We ran transition-state theory on optB88-vdW//r2SCAN+rVV10 (no better than guessing on published processes) on the initial uptake of RuO4 after the inhibitor 1,2,4-triazole (100 Pa; a full layer wherever it stays) on clean Cu(111) vs. SiOCH modelled as methylated a-SiO$_2$ with 2.8 Si-CH$_3$/nm² and 1.4 OH/nm² (precursor gas at 10 Pa) (remark: r2SCAN+rVV10 missed its lab check on sticking probabilities; first steps on ideal surfaces, not a film's selectivity; one patch of a glass that a learned potential made; the limits are for a further step that takes 1 s or no time; the slab may have a lower form; this approach missed its lab check on selectivity; uptake on Cu(111) is rough; uptake on SiOCH may be too low) and found that its lower limit of log10 of the uptake rate on Cu(111) over that on SiOCH (350 °C) is 3.7 and its upper limit of log10 of the uptake rate on Cu(111) over that on SiOCH (350 °C) is 6.2.